Rh₂ZrAl [No. 225] was studied in DFT (r2SCAN), where its magnetic moment equals 0.00 Bohr magnetons per atom. Within DFT (r2SCAN), Mg2Co5GaSi2 [P4/mbm] is found to have a magnetic moment of 0.00 Bohr magnetons per atom. C₁₆H₂₀MnN₁₀O₄S₂ [No. 2] was studied in r²SCAN+rVV10, where its magnetic moment equals 0.09 Bohr magnetons per atom. NaGdTiO4 [P4/nmm] was studied in DFT (r2SCAN), where its magnetic moment equals 0.00 Bohr magnetons per atom. Within r²SCAN+rVV10, Cs3CePa3Se8 [R-3m] is found to have a magnetic moment of 0.40 Bohr magnetons per atom. Within DFT (r2SCAN), CrPd₄Pt₃ [No. 71] is found to have a magnetic moment of 0.00 Bohr magnetons per atom. Nb₃Mn₈Zn [No. 8] was studied in DFT (r2SCAN), where its magnetic moment equals 0.00 Bohr magnetons per atom. HfZrFeNi [No. 216] was studied in DFT (r2SCAN), where its magnetic moment equals 0.35 Bohr magnetons per atom.